Calculated properties

| compound | system | theory | remark | adsorbed-product state energy with respect to the isolated reactants [eV] |
|---|---|---|---|---|
| clean Ru(0001) surface | reaction Ta(NtBu)(NMe2)3 → Ta(NtBu)(NMe2)2* + NMe2* (Ta(NtBu)(NMe2)3 = (tert-butylimido)tris(dimethylamido)tantalum) at a full inhibitor layer of aniline (bound by aniline → C6H6N* + ½ H2; 1.9 per nm²), 1.57 nm² supercell | r2SCAN+rVV10 | not checked against measurements | -0.95 |